formula, space group, system, functional, remark, enthalpy of formation [eV per atom]
ZnSnO₂, Imma, -, PBE+D3(BJ), -, -1.18
Cu₃AgCl₄, P4̄3m, -, PBE+D3(BJ), doubtful: it includes the strain energy of another functional's geometry, -0.40
HgZnSn₂O₆, R3, -, DFT-PBE, -, -1.26
Ga₃AlP₃As, R3m, -, DFT-PBEsol, -, -0.41
TaW, I4₁/amd, -, DFT-PBE, -, -0.05
InScAl₂S₆, Cm, -, MACE-MPA-0+D3(BJ) (machine-learned potential), -, -1.21
LaFePtSn2, I-4m2, -, RPBE, -, -0.47
TaNbO₅, I4mm, -, DFT-PBE, -, -2.68
Cd3HgS2Se2, Pm, -, PBEsol+D3(BJ), doubtful: it includes the strain energy of another functional's geometry, -0.42
zinc germanium dinitride, R3̄m, -, optB88-vdW, -, -0.03
TiGe, F4̄3m, -, DFT (r2SCAN), -, 0.35
Y2LuScO6, R3, R3 order with 50% unlike pairs, SevenNet-l3i5 (machine-learned potential), -, -3.54